Computed values

* β-Si3N4(0001) surface with 6.0 NH2/nm² and 6.0 NH/nm², reaction N-SiHCl2* + NH2 → N-SiCl2* + NH3 (hydrogen abstraction by a radical; following N-H* + SiHCl3 → N-SiHCl2* + HCl; the grafted Si is bonded to one NH of the surface), 1.50 nm² surface cell: HSE06-D3(BJ)//r²SCAN+rVV10 with a ωB97M-V cluster correction (remark: not checked against measurements) reaction energy from separated reactants to separated products -0.78 eV, reaction energy from isolated reactants to adsorbed products (before desorption) -1.03 eV, energy of desorption of the volatile reaction product 0.24 eV
* ruthenium in P6_3/mmc, ordered substitutional alloy with Ga occupying 1/16 of the Ru sites, neutral Ru15Ga supercell, space group P-6m2, uniaxial tension along [0001], all other stress components relaxed: r2SCAN (remark: run without spin, though a magnetic state lies lower at the highest stress) transverse strain perpendicular to the loading direction and to [2-1-10] at 15% tensile strain -2.9 %, transverse strain perpendicular to the loading direction and to [2-1-10] at 17.5% tensile strain -3.3 %
* TiTaN2 in I41/amd, interstitial O, under 1 bar of O2, if no compound forms: PBEsol on rescaled r²SCAN geometries (remark: not checked against measurements; the real crystal is probably full of vacancies, unlike this ideal one) log10 of the equilibrium concentration of dissolved O in atoms per host atom at 100 °C -24.4, log10 of the equilibrium concentration of dissolved O in atoms per host atom at 400 °C -15.8, log10 of the equilibrium concentration of dissolved O in atoms per host atom at 800 °C -11.8
* diamond cubic silicon in Fd-3m, complex of a Bi substitutional and a S substitutional (Bi(Si)–S(Si)), charge 0, spin 1/2, about Cs symmetry, nucleus: Si with 4 Si at 2.36 to 2.37 Å, 5.87 Å from the atom with the most spin, mean of 2 alike: DD-PBE0 on HSE06 geometries (remark: probably depends on the cell's size; the isotropic part lacks core polarization) Fermi-contact hyperfine coupling a for silicon-29 -19.8 MHz, anisotropic HF interaction constant b for ²⁹Si (defined by A∥ = a + 2b) -0.45 MHz
* amorphous GeS2, reaction S-S + HCl → S-Cl + H-S of one molecule with one S-S bond, at one 2.06 Å bond picked for a low transition state, with the attacked S bonded to 1 S and 1 Ge, and the leaving S to 2 S at an angle of 107° to the bond: r²SCAN on r²SCAN+rVV10 geometries (remark: the same calculation in r2SCAN+rVV10 missed its lab check on reaction energies; a learned potential made the glass) energy of reaction from the separated gas molecule and glass, negative when energetically favored 1.22 eV
* wurtzite GaN in P63mc, Fe on Ga's site next to P on N's site, charge -1, Cs symmetry, local vibrational mode: the 2nd highest of 3, in a phonon gap: r2SCAN fraction of the mode's kinetic energy localized on the defect's P atom 0.72, squared amplitude of the normalised mass-weighted eigenvector on a Ga atom 2.20 Å from the defect P, larger of 2 such values 0.13, lesser of the fractional contributions to the mode kinetic energy from the 2 Ga neighbours 2.20 Å away from the P of the defect 0.10, angle between the c axis and the displacement of the defect P atom 84 deg
* cobalt in P6_3/mmc, fully relaxed (11-22)[11-2-3] shear deformation: RPBE true (Cauchy) shear stress when sheared by 14% 5.96 GPa
* CH3CH2I adsorbed on the (111) face of rhodium after preadsorption of 1.9 C5H4CH3 groups per nm², 1.57 nm² surface supercell: r²SCAN+rVV10//rev-vdW-DF2 (remark: the same calculation in rev-vdW-DF2 missed its lab check on clean surfaces; the slab's lower magnetic state isn't used; the clean surface's cell may differ in width) shift in adsorption energy vs. the clean surface (positive if weaker) 0.21 eV